Calculations on the reaction CH3CH(CH3)OH* → CH3CH(CH3)O* + H* on Ir(111) precovered with 1.9 hfac per nm² (1.61 nm² cell, hfac: hexafluoroacetylacetonate) with rev-vdW-DF2 yield a transition-state O–H bond length for the bond being broken of 1.49 Å, an imaginary frequency of the transition state (magnitude, rigid slab) of 881 cm⁻¹, a net QTAIM charge on the adsorbate in the transition state of -0.10 e and a ZPVE correction to the forward barrier height of -0.23 eV.
Calculations on *CHOH → *HCO + *H over Rh(100) with rev-vdW-DF2 (remark: further bonds break past the saddle) yield a transition-state O–H bond length for the bond being broken of 1.44 Å, an imaginary frequency of the transition state (magnitude, rigid slab) of 1114 cm⁻¹, a net QTAIM charge on the adsorbate in the transition state of -0.22 e and a ZPVE correction to the forward barrier height of -0.22 eV.
With rev-vdW-DF2, we obtain for CH3C(CH)OH_ads → CH3C(CH)O_ads + H_ads on aluminum-terminated NiAl(100) a transition-state O–H bond length for the bond being broken of 1.23 Å, an imaginary frequency of the transition state (magnitude, rigid slab) of 1280 cm⁻¹, a net QTAIM charge on the adsorbate in the transition state of -1.41 e and a ZPVE correction to the forward barrier height of -0.17 eV.
With rev-vdW-DF2, we obtain for the reaction Hacac* → acac* + H* on Al-terminated Ni2Al3(10-11) (Hacac: acetylacetone (enol), acac: acetylacetonate) a transition-state O–H bond length for the bond being broken of 1.29 Å, an imaginary frequency of the transition state (magnitude, rigid slab) of 1208 cm⁻¹, a net QTAIM charge on the adsorbate in the transition state of -2.58 e and a ZPVE correction to the forward barrier height of -0.20 eV.